Calculated properties

crystal; system; method; result
transition state in the aqueous oxidation of the Si-Si bond of Si(SiH3)(OH)2-SiH3 (a cluster model of silicon) by Cl2; "3 further explicit waters, etchant at 1 mol/L, one-step oxidation; at this point: 2 Si-Cl bonds form, Si-Si breaks and Cl-Cl breaks"; ωB97M-V/SMD//B3LYP-D4; "Wiberg bond index (WBI) for the Si-Si bond to the departing group 0.70; q_IAO(central Si) 1.13 e; IAO charge on the leaving Si 0.28 e; Si-Cl Wiberg bond order (forming bond) 0.11"
first intermediate in the aqueous cleavage of the Si-Si bond of Si(OH)F-Si on an edge of a ten-atom cage cut from silicon and capped with H, as on a (100) face (a cluster model of silicon) by acid hydrolysis with H3O⁺; "3 further explicit waters, etchant at 1 mol/L, associative path; at this point: adduct"; ωB97M-V/SMD//B3LYP-D4; "Wiberg bond index (WBI) for the Si-Si bond to the departing group 0.91; q_IAO(central Si) 1.14 e; IAO charge on the leaving Si -0.02 e"
SiF3-Si(SiH3)2GeH3 in an aqueous medium; before any attack on the bond shown by the dash; ωB97M-V/SMD//B3LYP-D4; "Wiberg bond index (WBI) for the Si-Si bond to the departing group 0.93; q_IAO(central Si) 1.72 e; IAO charge on the leaving Si -0.25 e; HOMO energy -9.889 eV; LUMO energy level (E_LUMO, potentially a diffuse state) 0.797 eV"
second transition state for H2O cleaving the Si-Si bond of the Si model cluster SiF3-SiH2SiH3 in water; "3 further explicit waters, in pure water, associative path; at this point: Si-Si breaks and 3 H transfers"; ωB97M-V/SMD//B3LYP-D4; "Wiberg bond index (WBI) for the Si-Si bond to the departing group 0.18; q_IAO(central Si) 2.06 e; IAO charge on the leaving Si -0.35 e"
second transition state in the aqueous oxidation of the Si-Si bond of SiH(SiH3)F-SiH3 (a cluster model of silicon) by H2O2 with HF; "3 further explicit waters, etchant at 1 mol/L, its parts already together, multistep oxidation; at this point: 2 Si-O bonds form, Si-Si breaks and O-O breaks"; ωB97M-V/SMD//B3LYP-D4; "Wiberg bond index (WBI) for the Si-Si bond to the departing group 0.77; q_IAO(central Si) 0.86 e; IAO charge on the leaving Si 0.37 e; Si-O Wiberg bond order (forming bond) 0.05"
first transition state in the aqueous cleavage of the Si-Si bond of Si(OH)2-Si on an edge of a ten-atom cage cut from silicon and capped with H, as on a (100) face (a cluster model of silicon) by NH2O⁻; "3 further explicit waters, etchant at 1 mol/L, associative path; at this point: Si-O forms"; ωB97M-V/SMD//B3LYP-D4; "Wiberg bond index (WBI) for the Si-Si bond to the departing group 0.87; q_IAO(central Si) 1.17 e; IAO charge on the leaving Si -0.05 e; Si-O Wiberg bond order (forming bond) 0.15"
first intermediate in the aqueous cleavage of the Si-Si bond of Si(OH)3-Si(SiH3)3 (a cluster model of silicon) by HF; "3 further explicit waters, etchant at 1 mol/L, associative path; at this point: adduct"; ωB97M-V/SMD//B3LYP-D4; "Wiberg bond index (WBI) for the Si-Si bond to the departing group 0.83; q_IAO(central Si) 1.60 e; IAO charge on the leaving Si -0.27 e; Wiberg bond index of the newly formed Si–F bond 0.45"